Simulation summary

Compound	Space group	System	Functional	Remark	Result
orthorhombic Sc3GeTe2	Fddd	-	r2SCAN+rVV10	-	formation enthalpy -1.28 eV/atom
Al8Ge	I4/mmm	interstitial Ne	r2SCAN	sensitive to the k-mesh, with the framework broken	E_bind (single Ne interstitial) -4.28 eV
HfCo2Si2	I4/mmm	-	r2SCAN	-	K0 207 GPa
tetragonal Cs2MgSnTe4	I-42m	V_{Mg}[0], Mg-rich	r2SCAN+rVV10	-	formation enthalpy 3.63 eV
cubic Hg3CdTe4	P-43m	Cl_{i}	a hydrogen-like model (on r2SCAN+rVV10's band mass)	a hydrogen-like estimate	donor ionisation energy (EC − ED) 0.00 eV; energy separation between the deepest defect level and the nearest band edge 0.00 eV
cubic TaWRe2	Fm-3m	-	r2SCAN	-	net spin moment 0.00 μB/atom
Y2HfO5	Cmcm	-	r2SCAN	-	position of the hole polaron level relative to the valence band edge 2.02 eV; self-trapped hole (STH) binding energy 0.70 eV; energy level above the VBM of a hole self-trapped on O 2.02 eV
Zn5SeS4	R3m	-	r2SCAN+rVV10	-	K0 78 GPa
orthorhombic Hf3Zr2Ge3	Cmcm	-	r2SCAN	-	cell volume per atom 19.3 Å³ per atom
ScPtSn	P-62c	-	r2SCAN+rVV10, with faces that a learned potential relaxed and DFT didn't	-	energy of formation of a 5 nm nanocrystal based on surface slabs optimised with an ML potential instead of DFT -0.858 eV/atom
triclinic Zn2FeV3O11(0 1 1)	P-1	-	r2SCAN	-	specific surface energy 0.55 J/m^2
cubic NdMgCu4(1 1 0)	F-43m	-	r2SCAN	-	E_vac − EF 3.81 eV
CsCuZrSe3	Cmcm	-	r2SCAN	-	formation enthalpy -1.34 eV/atom
orthorhombic La3NbO7	Pnma	-	HSE06	-	calculated smallest valence-to-conduction band separation at the same k-point 4.48 eV
hexagonal Ta2V3Ge	P6_3/mmc	-	r2SCAN+rVV10	-	formation enthalpy -0.30 eV/atom
monoclinic AlNbO4	C2/m	(001) surface	r2SCAN	-	ΔE_H* (anion site) 0.65 eV